Within PBEsol on HSE06 geometries, the H interstitial in wurtzite GaN (charge 0, spin 1/2, about C3v symmetry, nucleus: Ga with 4 N at 1.94 to 1.96 Å, 3.8 Å from the atom with the most spin, mean of 3 alike) (remark: this charge is never the stable one; rough, as it's sensitive to the k-mesh; the isotropic part lacks core polarization) is found to have a Fermi contact term for ⁶⁹Ga of 18.5 MHz and a b(⁶⁹Ga) (axial hf term, A∥ = a + 2b) of 1.14 MHz.